First-principles data

compound; case; method; remark; O 1s binding energy shift in the initial-state approximation, relative to the O mean in the pristine film [eV]; O 1s binding energy shift in the initial-state approximation, relative to the same atom without the defect [eV]
amorphous In-Ga-Zn oxide (In:Ga:Zn = 3:2:1); "O atom (bonded to 1 In and 2 Ga; 3.89 Å from the defect) at interstitial H (charge -1; as H on metal; nearest metals In at 1.9 Å, In at 1.9 Å, Zn at 2.3 Å, In at 2.7 Å and Ga at 3.3 Å)"; r²SCAN; "not checked against measurements; a learned potential made the glass; usually not the lowest form at this charge; without the cell's charged background, about 0.2 eV higher per unit of positive charge; with the core hole its sign may differ"; 0.25; -0.15
amorphous In-Ga-Zn-O (In:Ga:Zn = 10:1:1); "O atom (bonded to 4 In; 3.47 Å from the defect) at interstitial H (charge +1; as a hydroxyl; nearest metals In at 2.7 Å, In at 2.7 Å, In at 2.7 Å, In at 3.2 Å and In at 3.2 Å)"; r²SCAN; "not checked against measurements; a learned potential made the glass; the structure isn't a minimum in HSE06; without the cell's charged background, about 0.2 eV higher per unit of positive charge; with the core hole its sign may differ"; 0.42; 0.31
amorphous In-Ga-Zn-O (In:Ga:Zn = 2:3:1); "O atom (bonded to 1 In, 1 Ga and 2 Zn; to 1 In, 1 Ga and 1 Zn without the defect; 3.99 Å from the defect) at interstitial H (charge -1; as a hydroxyl; nearest metals Zn at 2.3 Å, Ga at 2.5 Å, In at 2.7 Å, In at 3.0 Å and Ga at 3.1 Å)"; r²SCAN; "not checked against measurements; a learned potential made the glass; it may ionize in a larger cell; metals trap two of the electrons, and in HSE06 such forms are almost never as stable as charge +1; includes a lasting rearrangement of the glass; without the cell's charged background, about 0.2 eV higher per unit of positive charge; with the core hole its sign may differ"; 0.16; 0.13
amorphous In-Ga-Zn-O (In:Ga:Zn = 2:1:3); "O atom (bonded to 4 In; 3.85 Å from the defect) at an O vacancy holding one H (charge +1; as H on metal; the missing O was bonded to 3 In and 1 Zn; nearest metals In at 2.0 Å, Zn at 2.3 Å, In at 2.4 Å, In at 2.5 Å and Zn at 2.8 Å)"; r²SCAN; "not checked against measurements; a learned potential made the glass; without the cell's charged background, about 0.2 eV higher per unit of positive charge; with the core hole its sign may differ"; 0.07; 0.01
amorphous In-Zn oxide (In:Zn = 2:1); "O atom (bonded to 1 In and 2 Zn; to 2 In and 2 Zn without the defect; 2.96 Å from the defect) at an O vacancy holding two H (charge 0; as two H on metals; the missing O was bonded to 4 In; nearest metals In at 2.1 Å, In at 2.3 Å, In at 2.4 Å, In at 2.8 Å and Zn at 3.7 Å)"; r²SCAN; "not checked against measurements; a learned potential made the glass; with the core hole its sign may differ"; -0.08; -0.31
amorphous In-Ga-Zn-O (In:Ga:Zn = 4:1:1); "O atom (bonded to 3 In; to 4 In without the defect; 2.84 Å from the defect) at an O vacancy (charge +2; the missing O was bonded to 2 In and 1 Ga; nearest metals Ga at 2.2 Å, In at 2.3 Å, In at 2.4 Å, Zn at 3.0 Å and In at 3.0 Å)"; r²SCAN; "not checked against measurements; a learned potential made the glass; includes a lasting rearrangement of the glass; without the cell's charged background, about 0.2 eV higher per unit of positive charge; with the core hole its sign may differ"; 0.05; 0.32
amorphous In-Ga-Zn-O (In:Ga:Zn = 5:1:3); "O atom (bonded to 2 In and 2 Zn; 3.46 Å from the defect) at an O vacancy (charge +2; the missing O was bonded to 1 In, 1 Ga and 1 Zn; nearest metals Ga at 1.8 Å, Zn at 2.1 Å, In at 2.4 Å, Zn at 3.3 Å and In at 3.4 Å)"; r²SCAN; "not checked against measurements; a learned potential made the glass; without the cell's charged background, about 0.2 eV higher per unit of positive charge; with the core hole its sign may differ"; 0.01; -0.27
amorphous indium gallium oxide with an atomic In:Ga ratio of 2:1; "O atom (neighbours Ga at 1.88 Å (which has 4 O), In at 2.10 Å (5 O), In at 2.12 Å (5 O); 3.07 Å from the defect) at an O vacancy holding one H (charge -1; as H on metal; the missing O was bonded to 2 In and 1 Ga; nearest metals Ga at 1.9 Å, In at 2.2 Å, In at 2.3 Å, In at 3.0 Å and In at 3.6 Å)"; r²SCAN; "not checked against measurements; a learned potential made the glass; it may ionize in a larger cell; metals trap two of the electrons, and in HSE06 such forms are almost never as stable as charge +1; includes a lasting rearrangement of the glass; without the cell's charged background, about 0.2 eV higher per unit of positive charge; with the core hole its sign may differ"; 0.12; -0.47
amorphous In-Ga-Zn oxide (In:Ga:Zn = 3:1:1); "O atom (bonded to 1 In, 1 Ga and 1 Zn; 3.99 Å from the defect) at interstitial H (charge +1; as a hydroxyl; nearest metals In at 2.5 Å, Ga at 2.6 Å, In at 2.7 Å, In at 2.7 Å and In at 2.7 Å)"; r²SCAN; "not checked against measurements; a learned potential made the glass; without the cell's charged background, about 0.2 eV higher per unit of positive charge; with the core hole its sign may differ"; -0.16; 0.04
non-crystalline InGaZnO4; "O atom (bonded to 1 In, 1 Ga and 1 Zn; 2.79 Å from the defect) at an O vacancy holding one H (charge -1; as H on metal; the missing O was bonded to 2 In, 1 Ga and 1 Zn; nearest metals In at 1.8 Å, Zn at 1.9 Å, Ga at 2.3 Å, In at 2.6 Å and Zn at 3.0 Å)"; r²SCAN; "not checked against measurements; a learned potential made the glass; it may ionize in a larger cell; metals trap two of the electrons, and in HSE06 such forms are almost never as stable as charge +1; without the cell's charged background, about 0.2 eV higher per unit of positive charge; with the core hole its sign may differ"; -0.42; -0.15
amorphous gallium zinc oxide with an atomic Ga:Zn ratio of 2:1; "O atom (bonded to 2 Ga and 2 Zn; 2.44 Å from the defect) at an O vacancy holding two H (charge 0; as two H on metals; the missing O was bonded to 2 Ga and 2 Zn; nearest metals Ga at 2.2 Å, Ga at 2.4 Å, Zn at 2.5 Å, Zn at 2.6 Å and Ga at 3.6 Å)"; r²SCAN; "not checked against measurements; a learned potential made the glass; with the core hole its sign may differ"; -0.23; -0.19
amorphous gallium zinc oxide with an atomic Ga:Zn ratio of 1:1; "O atom (bonded to 1 Ga and 2 Zn; 2.99 Å from the defect) at interstitial H (charge -1; as a hydroxyl; nearest metals Ga at 2.3 Å, Zn at 2.4 Å, Zn at 2.6 Å, Zn at 2.7 Å and Zn at 2.9 Å)"; r²SCAN; "not checked against measurements; a learned potential made the glass; metals trap two of the electrons; without the cell's charged background, about 0.2 eV higher per unit of positive charge; with the core hole its sign may differ"; -0.44; -0.17
amorphous indium gallium oxide with an atomic In:Ga ratio of 1:5; "O atom (bonded to 3 Ga; 3.87 Å from the defect) at interstitial H (charge -1; as H on metal; nearest metals Ga at 1.5 Å, Ga at 2.7 Å, Ga at 2.8 Å, Ga at 2.9 Å and Ga at 3.1 Å)"; r²SCAN; "not checked against measurements; a learned potential made the glass; usually not the lowest form at this charge; without the cell's charged background, about 0.2 eV higher per unit of positive charge; with the core hole its sign may differ"; -0.45; -0.45
amorphous In-Ga-Zn-O (In:Ga:Zn = 1:3:6); "O atom (bonded to 1 In, 2 Ga and 1 Zn; 3.71 Å from the defect) at two interstitial H from a split H2 (charge 0; as one H on metal and a hydroxyl; the metals nearest to either H are Zn at 1.7 Å, Zn at 1.8 Å, Ga at 2.3 Å, Zn at 2.5 Å and In at 2.7 Å)"; r²SCAN; "not checked against measurements; a learned potential made the glass; with the core hole its sign may differ"; 0.57; 0.13
amorphous In-Ga-Zn oxide (In:Ga:Zn = 2:1:2); "O atom (bonded to 1 In, 1 Ga and 1 Zn; to 2 In, 1 Ga and 1 Zn without the defect; 2.79 Å from the defect) at an O vacancy holding one H (charge +1; as H on metal; the missing O was bonded to 2 In and 1 Zn; nearest metals In at 2.1 Å, Zn at 2.5 Å, Zn at 2.6 Å, In at 2.7 Å and Zn at 3.2 Å)"; r²SCAN; "not checked against measurements; a learned potential made the glass; without the cell's charged background, about 0.2 eV higher per unit of positive charge; with the core hole its sign may differ"; 0.17; -0.16
amorphous Ga-Zn oxide (Ga:Zn = 1:5); "O atom (bonded to 1 Ga and 3 Zn; 2.78 Å from the defect) (the lower in shift of 2 such) at an O vacancy holding one H (charge -1; as H on metal; the missing O was bonded to 2 Ga and 1 Zn; nearest metals Ga at 1.6 Å, Zn at 2.0 Å, Ga at 2.9 Å, Zn at 3.0 Å and Zn at 3.3 Å)"; r²SCAN; "not checked against measurements; a learned potential made the glass; metals trap two of the electrons, and in HSE06 such forms are almost never as stable as charge +1; without the cell's charged background, about 0.2 eV higher per unit of positive charge; with the core hole its sign may differ"; 0.49; 0.09
amorphous gallium zinc oxide with an atomic Ga:Zn ratio of 1:2; "O atom (bonded to 2 Ga and 1 Zn; 3.73 Å from the defect) at an O vacancy holding one H (charge -1; as H on metal; the missing O was bonded to 1 Ga and 3 Zn; nearest metals Ga at 1.7 Å, Zn at 1.9 Å, Zn at 2.1 Å, Zn at 2.3 Å and Ga at 3.5 Å)"; r²SCAN; "not checked against measurements; a learned potential made the glass; metals trap two of the electrons, and in HSE06 such forms are almost never as stable as charge +1; without the cell's charged background, about 0.2 eV higher per unit of positive charge; with the core hole its sign may differ"; 0.33; -0.20
amorphous gallium zinc oxide with an atomic Ga:Zn ratio of 5:1; "O atom (bonded to 2 Ga and 2 Zn; 3.38 Å from the defect) at interstitial H (charge +1; as a hydroxyl; nearest metals Ga at 2.4 Å, Ga at 2.4 Å, Ga at 2.6 Å, Zn at 2.7 Å and Zn at 3.1 Å)"; r²SCAN; "not checked against measurements; a learned potential made the glass; without the cell's charged background, about 0.2 eV higher per unit of positive charge; with the core hole its sign may differ"; 0.59; 0.48
amorphous indium zinc oxide with an atomic In:Zn ratio of 1:1; "O atom (bonded to 1 In and 3 Zn; 3.05 Å from the defect) at interstitial H (charge -1; as H on metal; nearest metals Zn at 1.6 Å, In at 1.9 Å, Zn at 2.2 Å, In at 3.2 Å and In at 3.2 Å)"; r²SCAN; "not checked against measurements; a learned potential made the glass; usually not the lowest form at this charge; without the cell's charged background, about 0.2 eV higher per unit of positive charge; with the core hole its sign may differ"; 0.21; -0.08
amorphous In-Ga-Zn-O (In:Ga:Zn = 2:1:1); "O atom (bonded to 2 In, 1 Ga and 1 Zn; 3.32 Å from the defect) at an O vacancy holding one H (charge -1; as H on metal; the missing O was bonded to 1 In, 1 Ga and 1 Zn; nearest metals Zn at 1.5 Å, Ga at 1.8 Å, In at 2.0 Å, Ga at 2.7 Å and Zn at 3.5 Å)"; r²SCAN; "not checked against measurements; a learned potential made the glass; the structure isn't a minimum in HSE06; it may ionize in a larger cell; metals trap two of the electrons, and in HSE06 such forms are almost never as stable as charge +1; without the cell's charged background, about 0.2 eV higher per unit of positive charge; with the core hole its sign may differ"; 0.10; -0.10
amorphous indium zinc oxide with an atomic In:Zn ratio of 1:2; "O atom (bonded to 2 In and 2 Zn; 2.67 Å from the defect) at interstitial H (charge -1; as H on metal; nearest metals Zn at 1.7 Å, In at 2.0 Å, Zn at 2.7 Å, In at 2.8 Å and Zn at 2.9 Å)"; r²SCAN; "not checked against measurements; a learned potential made the glass; usually not the lowest form at this charge; includes a lasting rearrangement of the glass; without the cell's charged background, about 0.2 eV higher per unit of positive charge; with the core hole its sign may differ"; -0.41; -0.39
amorphous In-Zn oxide (In:Zn = 5:1); "O atom (bonded to 4 In; 3.55 Å from the defect) at interstitial H (charge +1; as a hydroxyl; nearest metals In at 2.6 Å, In at 2.7 Å, In at 2.7 Å, In at 2.8 Å and In at 2.8 Å)"; r²SCAN; "not checked against measurements; a learned potential made the glass; without the cell's charged background, about 0.2 eV higher per unit of positive charge; with the core hole its sign may differ"; -0.05; 0.01
amorphous In-Ga-Zn-O (In:Ga:Zn = 1:3:2); "O atom (bonded to 1 In, 1 Ga and 1 Zn; 2.68 Å from the defect) at an O vacancy (charge +2; the missing O was bonded to 2 In, 1 Ga and 1 Zn; nearest metals Zn at 2.2 Å, In at 2.3 Å, In at 2.3 Å, Ga at 2.9 Å and Ga at 3.2 Å)"; r²SCAN; "not checked against measurements; a learned potential made the glass; without the cell's charged background, about 0.2 eV higher per unit of positive charge; with the core hole its sign may differ"; 0.25; 0.59
amorphous In-Ga oxide (In:Ga = 1:1); "O atom (of a hydroxyl; neighbours Ga at 1.92 Å (which has 4 O), In at 2.17 Å (5 O); H at 0.974 Å; 0.97 Å from the defect) at interstitial H (charge -1; as a hydroxyl; nearest metals Ga at 2.4 Å, In at 2.7 Å, In at 2.8 Å, Ga at 3.0 Å and Ga at 3.1 Å)"; r²SCAN; "not checked against measurements; a learned potential made the glass; it may ionize in a larger cell; metals trap two of the electrons, and in HSE06 such forms are almost never as stable as charge +1; without the cell's charged background, about 0.2 eV higher per unit of positive charge; with the core hole its sign may differ"; 1.13; 1.47
amorphous indium gallium oxide with an atomic In:Ga ratio of 1:2; "O atom (neighbours Ga at 1.79 Å (which has 4 O), Ga at 1.91 Å (5 O), In at 2.11 Å (5 O), In at 2.51 Å (6 O); 2.61 Å from the defect) at interstitial H (charge -1; as H on metal; nearest metals Ga at 1.6 Å, In at 2.5 Å, Ga at 2.7 Å, Ga at 2.8 Å and In at 3.5 Å)"; r²SCAN; "not checked against measurements; a learned potential made the glass; usually not the lowest form at this charge; includes a lasting rearrangement of the glass; without the cell's charged background, about 0.2 eV higher per unit of positive charge; with the core hole its sign may differ"; 0.11; 0.29
non-crystalline In2O3; "O atom (bonded to 4 In; 2.84 Å from the defect) at two interstitial H from a split H2 (charge 0; as one H on metal and a hydroxyl; the metals nearest to either H are In at 1.7 Å, In at 2.7 Å, In at 2.8 Å, In at 2.9 Å and In at 3.2 Å)"; r²SCAN; "not checked against measurements; a learned potential made the glass; includes a lasting rearrangement of the glass; with the core hole its sign may differ"; 0.65; 0.14
amorphous In-Ga-Zn-O (In:Ga:Zn = 1:1:2); "O atom (bonded to 1 In, 1 Ga and 1 Zn; 3.62 Å from the defect) at an O vacancy holding one H (charge -1; as H on metal; the missing O was bonded to 1 In, 1 Ga and 2 Zn; nearest metals In at 1.7 Å, Zn at 2.1 Å, Zn at 2.2 Å, Ga at 2.6 Å and Ga at 3.5 Å)"; r²SCAN; "not checked against measurements; a learned potential made the glass; metals trap two of the electrons, and in HSE06 such forms are almost never as stable as charge +1; without the cell's charged background, about 0.2 eV higher per unit of positive charge; with the core hole its sign may differ"; -0.25; -0.61
amorphous In-Ga-Zn-O (In:Ga:Zn = 3:1:2); "O atom (bonded to 4 In; 3.72 Å from the defect) at an O vacancy (charge +2; the missing O was bonded to 1 In, 1 Ga and 1 Zn; nearest metals Zn at 1.8 Å, Ga at 2.0 Å, In at 2.6 Å, In at 3.3 Å and In at 3.4 Å)"; r²SCAN; "not checked against measurements; a learned potential made the glass; the structure isn't a minimum in HSE06; without the cell's charged background, about 0.2 eV higher per unit of positive charge; with the core hole its sign may differ"; 0.16; 0.23
non-crystalline Ga2O3; "O atom (bonded to 3 Ga; to 4 Ga without the defect; 2.42 Å from the defect) at an O vacancy (charge +2; the missing O was bonded to 3 Ga; nearest metals Ga at 1.9 Å, Ga at 1.9 Å, Ga at 2.0 Å, Ga at 3.1 Å and Ga at 3.2 Å)"; r²SCAN; "not checked against measurements; a learned potential made the glass; without the cell's charged background, about 0.2 eV higher per unit of positive charge; with the core hole its sign may differ"; 0.33; 0.14
amorphous In-Ga-Zn-O (In:Ga:Zn = 1:2:1); "O atom (bonded to 1 In and 2 Ga; 3.59 Å from the defect) at an O vacancy (charge 0; the missing O was bonded to 1 In, 1 Ga and 1 Zn; nearest metals Ga at 1.7 Å, Zn at 1.7 Å, In at 2.9 Å, Ga at 3.1 Å and Ga at 3.2 Å)"; r²SCAN; "not checked against measurements; a learned potential made the glass; includes a lasting rearrangement of the glass; with the core hole its sign may differ"; -0.04; -0.05